First-principles data

bare Cu2O(111), surface Cu atom (bonded to O, and to O of the adsorbate; 0.6 Å below the adsorbate-free surface's top heavy atom) beside intact adsorbed EtOH, coverage 0.81 per nm²
functional: r²SCAN on r²SCAN+rVV10 geometries
remark: another termination may be more stable; the surface is metastable, as it has a lower form; includes a rearrangement of the slab
Bader charge of Cu (ground state): 0.56 e
Bader charge of Cu (with the core hole, counting its charge): 1.14 e

bare (111)-oriented copper surface, surface Cu atom (bonded to H and 9 Cu; level with the adsorbate-free surface's top heavy atom; one of 2 alike) beside the adsorbed product of the step C5H5* → C5H4* + H* (earlier: Cp is adsorbed alone), adsorption density 1.14 nm⁻²
functional: r²SCAN on r²SCAN+rVV10 geometries
remark: the product may have lower forms
Bader charge of Cu (ground state): 0.07 e
Bader charge of Cu (with the core hole, counting its charge): 0.56 e
range of the initial-state Cu 2p3/2 shifts over the like atoms (highest less lowest): 0.09 eV

GaN (P63mc), cleavage through a sheet of interstitial Cu in the (10-10) plane, wurtzite structure, 1.51 Cu per nm² or 1 per 4 primitive cells of the plane, neutral cell, cut between atomic planes 1.84 Å apart, with Ga and N outermost on both sides, with Cu on the relaxed surface after cleaving
functional: r2SCAN meta-GGA
Bader charge of Cu: 0.21 e
shortest Cu-N distance: 1.899 Å
height of Cu above the outermost host atom: 1.36 Å
magnetic moment of Cu: 0.26 μB